CoNi2Si6 (I4/mmm) by r2SCAN+rVV10 → atomic volume 12.6 Å^3/atom
Na2YAuF6 (Fm-3m) by PET-MAD-S 1.6 (machine-learned potential) → atomic volume 19.0 Å^3/atom
AlCo4Eu (P6/mmm) by PBE+U → atomic volume 14.9 Å^3/atom
ordered Si0.5Ge0.5 (P63/mmc) by PET-OMAD-S (machine-learned potential) → atomic volume 17.6 Å^3/atom